Zn3SO2 [Cmc21] was studied in MACE-MPA-0 (machine-learned potential), where its formation energy equals -1.26 eV/atom. A 2D form of NbTaPdSe6 [Cm] (1 layer thick) was studied in PBE+D3(BJ), where its formation energy equals -0.56 eV/atom. Within DFT (PBEsol), Bi3SbS2Te4 [Cm] (remark: doubtful: it includes the strain energy of another functional's geometry) is found to have a formation energy of -0.23 eV/atom. zinc tin nitride [Pca21] was studied in DFT (PBE), where its formation energy equals 0.14 eV/atom. Within MACE-MPA-0 (machine-learned potential), GaAlIn2Sc4N8 [Fmm2] is found to have a formation energy of -1.01 eV/atom. Within PET-OMat-S (machine-learned potential), Al2GaInSb4 [I-42m] is found to have a formation energy of -0.13 eV/atom. Within optB86b-vdW, NbTaHf2C4 [C2/m] (remark: doubtful: it includes the strain energy of another functional's geometry) is found to have a formation energy of -0.89 eV/atom. ZnCd2MgSO3 [Pm] was studied in DFT (PBE), where its formation energy equals -1.24 eV/atom. GeSb2Se4 [R3m] was studied in optB88-vdW (remark: doubtful: it includes the strain energy of another functional's geometry), where its formation energy equals -0.25 eV/atom. ZnCdBe2Te3Se [Cm] was studied in PET-OMat-S (machine-learned potential), where its formation energy equals -0.47 eV/atom. Within DFT (PBEsol), Cd5S4Te [R3m] is found to have a formation energy of -0.54 eV/atom. Within DFT-LDA, K4Na4Si3GeAs8 [C2] (remark: doubtful: it includes the strain energy of another functional's geometry) is found to have a formation energy of -0.35 eV/atom.